alpha-FeSO4 (Cmcm), +2.4% uniaxial strain along [100] / LDA+U / maximum spin magnetic moment on a single atom: 3.798 μB; vs observed: unstrained FeSO4 (CrVO4 type, Cmcm): ordered moment = 4.1 μB (for Fe)
GaAlPSb (R3m) / DFT (PBE) / unit-cell edge length a: 4.133 Å / length of lattice vector c: 20.39 Å / calculated density: 4.118 g/cm³ / average nearest-neighbor distance: 2.467 Å
Sn2SSe2Te (P3m1, No. 156) / DFT-LDA / mean density of states in a window of roughly ±0.2 eV centred on EF: 0.476 states/eV per atom
Rb2SnBr3I3 (Fmm2, No. 42), on the lattice of Cs2SnBr3I3 / DFT (PBE) / calculated minimum direct band gap: 0.582 eV
Ti3InN (Pm-3m, No. 221), +2.25% uniaxial strain along [110] / vdW-DF-cx / lowest Γ-point phonon frequency excluding acoustic modes (imaginary reported as negative): 153.6 cm^-1
Mg3CdO4 (Pm-3m, No. 221) / DFT-LDA / Poisson's ratio (Hill): 0.261 / longitudinal acoustic velocity (polycrystalline average): 7.645 km s⁻¹ / vt (polycrystal): 4.350 km s⁻¹ / ΘD (elastic): 663.3 K
Mn3Zn (I4/mmm, No. 139) / DFT (PBEsol) / mean density of states in a window of roughly ±0.2 eV centred on EF: 0.916 states/eV per atom / mean magnitude of the group velocity on the Fermi surface: 2.973 10⁵ m/s / spin polarization around the Fermi energy: -33.19 % / maximum spin magnetic moment on a single atom: 2.261 μB
Pb3ZrTi2O9 (Pmm2, No. 25), +3% biaxial strain in the (010) plane / DFT (r2SCAN) / calculated minimum direct band gap: 2.724 eV
LuTiO3Cl (C2/m, No. 12), +1.6% biaxial strain in the (010) plane, other dimensions held / DFT (PBE) / half-trace of the in-plane stress tensor (compression negative): 3.008 GPa
Nb2VN3 (P-3m1, No. 164), at 1.5 GPa / LAK / mean density of states in a window of roughly ±0.2 eV centred on EF: 0.584 states/eV per atom
MgAg6 (I4/mmm, No. 139), -1% uniaxial strain along [100] / EAM (force field) / volume per atom: 17.8 Å³/atom
In3AsSb2 (Imm2), -0.75% uniaxial strain along [100] / hybrid DFT (HSE06) (remark: doubtful: the step to a band edge, which was taken from another method's bands, may not hold here) / calculated energy band gap: 0.00 eV